First-principles data

formula  symmetry  case  functional  remark  result
4H-SiC  P63mc  interstitial W, 4H polytype, charge +2, atom: Si with 3 C at 1.76 to 1.92 Å and 1 W at 2.24 Å, 2.2 Å from the defect  r²SCAN  -  Si Bader charge q (ground state) 2.50 e; Bader charge difference Δq of Si (defective minus pristine crystal) -0.23 e
(112) slab of tetragonal MoSi2 with one Al atom substituted at the Mo site 3.1 Å below its Si-terminated surface  -  -  rev-vdW-DF2  -  height h of Al above the top atoms of the bare surface -3.13 Å; off-center displacement of Al 0.06 Å; distance from the aluminum atom to its nearest silicon neighbor 2.60 Å; distance from the aluminum atom to its nearest molybdenum neighbor 3.13 Å; Bader charge on Al 1.56 e; maximum host-atom displacement Δr_max 0.26 Å
diamond cubic Si  -  F interstitial, charge +1, C2 symmetry, atom: the defect's F, with 2 Si as neighbours  r²SCAN  -  on-site IFC along the stiffest principal axis (rest of the lattice fixed) 21.3 eV/Å²; intermediate principal value of the onsite force-constant tensor Φ_ii (all other atoms clamped) 0.96 eV/Å²; on-site force constant along the softest direction (all other atoms fixed) 0.79 eV/Å²
gaseous SbMe(NHMe)  -  name: methyl(methylamido)antimony  ωB97M-V//ωB97X-D3(BJ)  not checked against measurements  EA_adiab 0.87 eV
dried amorphous SiO2, with strained, exposed Si and 1.4 free OH per nm²  -  reaction O-H* + HfCl4 → O-HfCl3* + HCl (first ligand exchange), 1.45 nm² surface cell  r2SCAN+rVV10  this method missed its lab check on barriers; a higher saddle may lie on the way; a lower path may exist; one patch of a glass that a learned potential made  activation energy with respect to the adsorbed reactant 0.90 eV; saddle-point energy relative to the separated reactants -0.33 eV; reverse activation energy from the adsorbed products 0.48 eV; energetic span δE, max(E_j − E_i) with state j after state i, desorption included 0.91 eV
beta-Si3N4  -  Pt interstitial, charge -1, spin 1/2, about C3h symmetry, nucleus: Si with 4 N at 1.72 to 1.74 Å, 3.97 Å from the atom with the most spin, mean of 6 alike  DD-PBE0 on HSE06 geometries  this charge is never the stable one  ∫(ρ↑ − ρ↓) dV over the atom's Voronoi cell 0.003 electrons
SF3Br⁺ → F⁺ + SF2Br in the gas phase  -  -  ωB97M-V//ωB97X-D3(BJ)  not checked against measurements  fragmentation energy at 0 K 11.56 eV
parallel-stacked bilayer MoS2 along the AbA BcB → AbA CaC sliding path  -  biaxially strained by +4%, stacking written from the bottom layer up, anion sites capitalized  DFT-LDA  the same calculation in r2SCAN+rVV10 missed its lab check  shear domain wall width (Frenkel-Kontorova model) 3.01 nm
two-Si-backed N dangling-bond trap near the Si2N2O-on-Si(001) interface  -  3.2 Å into the a-Si2N2O from interface 2  r²SCAN  one site in one model; shallow levels aren't counted  equilibrium charge state for any Fermi level position in the Si gap -1 e
Cu3Ti-type Cu3Sn  -  a < b setting  r2SCAN+SOC + Boltzmann transport  the same calculation in r2SCAN missed its lab check  phonon-limited electrical resistivity along a at 673 K 12.8 micro-ohm cm; phonon-limited electrical resistivity along b at 673 K 14.8 micro-ohm cm; ρ_c(673 K), phonon-limited 16.4 micro-ohm cm; direction-averaged phonon-limited resistivity at 673 K 14.5 micro-ohm cm
splitting of adsorbed SiC into adsorbed carbon and adsorbed Si on Al-terminated Al3Ta(110)  -  -  r2SCAN+rVV10//rev-vdW-DF2  the same calculation in rev-vdW-DF2 missed its lab check  activation barrier relative to the adsorbed reactant 1.37 eV
P substitutional at the S site of freestanding single-layer GaS  -  -  HSE  not checked against measurements  formation energy when neutral (from black P and α-S) 2.11 eV